r2SCAN on HSE06 geometries gives a defect pair of substitutional La on the Hf site and substitutional Y on the Hf site (La_Hf–Y_Hf) in ferroelectric orthorhombic hafnium oxide (charge -1, spin 1/2, about C1 symmetry, nucleus: Y with 7 O at 2.14 to 2.40 Å, part of the defect, 2.23 Å from the atom with the most spin) (remark: this charge is never the stable one; the electron may be partly the host's own; the isotropic part lacks core polarization) a ⁸⁹Y isotropic hyperfine coupling constant of 6.06 MHz and a ⁸⁹Y dipolar hyperfine coupling constant T (A∥ = A_iso + 2T) of -0.55 MHz.